{"formula": "(101) surface of α-cristobalite SiO2 with 4.9 Q³ silanols per nm²", "case": "reaction O-AlEt2* + H2O2 → O-AlEt(OOH)* + C2H6 (co-reactant's ligand exchange; following O-H* + AlEt3 → O-AlEt2* + C2H6; the grafted Al is bonded to one O and one OH of the surface), 1.63 nm² supercell", "xc": "r2SCAN+rVV10", "zero-point correction to the activation barrier (from the adsorbed state) [eV]": -0.14, "zero-point correction to the transition-state energy (relative to the separated reactants) [eV]": -0.06, "zero-point correction to the reaction energy (from the separated reactants to the separated products) [eV]": 0.03}
{"formula": "otherwise hydrogen-covered germanium (001)-(2×1) surface", "case": "reaction SnH3* + H* → SnH2* + H2(g) (elimination from an adsorbed fragment; the group's H leaves with the other site's H) at the two atoms of one dimer (Ge-SnH3 and Ge-H), 2.56 nm² surface cell", "xc": "r2SCAN+rVV10", "zero-point correction to the activation barrier [eV]": -0.05}